Computed values

| crystal | symmetry | system | method | remark | highest zone-center phonon frequency [cm⁻¹] |
|---|---|---|---|---|---|
| Mg6SeTe5 | Cmmm | +2.4% biaxial (001) strain at constant perpendicular cell length | r2SCAN | without LO-TO splitting | 191 |
| MoS4Zr | P-6m2 | - | GFN1-xTB (tight binding) | doubtful: it relaxed to a cell whose proportions differ from the given one's by over 8%; without LO-TO splitting | 366 |